First-principles data

When the (001) face of MgI2 (magnesium diiodide) (space group P42/nmc, #137) is calculated with r2SCAN+rVV10, the E_vac − E_VBM is 6.63 eV.
When a CsCaAs(10-11) slab (space group P63/mmc, #194) is calculated with r2SCAN+rVV10, the E_vac − E_VBM is 2.25 eV.
When an antifluorite rubidium(I) oxide(111) slab is calculated with r2SCAN+rVV10, the E_vac − E_VBM is 1.77 eV.
When the (01-12) surface of delafossite CuScO2 (space group R-3m) is calculated with r2SCAN meta-GGA, the E_vac − E_VBM is 4.75 eV.